DFT results

r2SCAN+rVV10 gives an N atom (in C8H25N4Sn; bonded to 2 C and Sn; accepting an H bond from O) of reacted Sn(NMe2)4 (turned into C8H25N4Sn (with H from the slab, on Hf and O)) on hydroxylated monoclinic HfO2(001), with 7.6 bridging OH per nm² (coverage 0.95 per nm²) (remark: other products may be lower) a distance from N to its nearest bonded C neighbour of 1.45 Å, a longest N–C bond length of 1.46 Å, a N-Sn bond distance of 2.10 Å, a H···acceptor distance of the hydrogen bond accepted from O of 1.95 Å and a height along the surface normal, measured from the adsorbate-free slab's topmost heavy atom of 2.5 Å.